Simulation summary

At the r2SCAN level, Ho5SiS5 (11-1) (space group Cm) shows a surface energy γ of 0.94 J m⁻².
At the HSEsol level, zinc-blende aluminum arsenide (space group F-43m) shows an optical dielectric constant of 8.20, a min. optical phonon freq. (Γ point) of 365 cm^-1 and a highest Γ-point phonon frequency including LO–TO splitting of 406 cm^-1. When AlAs (F-43m) is measured, the electronic permittivity is 8.16 (sphalerite, extrapolated to high frequency).
According to r2SCAN, NaCl-type calcium telluride has a modulus of rigidity of 26 GPa and a Young's modulus of 65 GPa.
According to r2SCAN, cubic SrVO3 (100) has a surface energy γ of 1.26 J m⁻².
According to HSE06, AsIO5 (space group C2/c) has an E_form of -0.42 eV per atom.
At the HSE06 level, NaInTe2 (space group Ibam) shows an E_form of -0.71 eV per atom.
At the r2SCAN level, ErPdIn (space group P-62m) shows a r2SCAN resistivity of a square wire of width 8 nm at 300 K, including any spin-orbit correction of 32.4 μΩ cm, an electron transport relaxation time τ_tr at 300 K (Drude model, r2SCAN, incl. any SOC correction) of 6.7 fs, a ρ_ph(77 K) from Ziman's resistivity formula of 10.06 μΩ cm, a plasma energy ħω_p calculated with r2SCAN, including any SOC shift of 3.91 eV, a phonon-limited TCR at 300 K (r2SCAN, including any SOC correction) of 0.344 % per K and a resistivity anisotropy ρ_max/ρ_min (r2SCAN, with any spin-orbit correction) of 2.62.
According to PBEsol, Zr2ZnN (space group P6_3/mmc) has a bulk modulus of 139 GPa.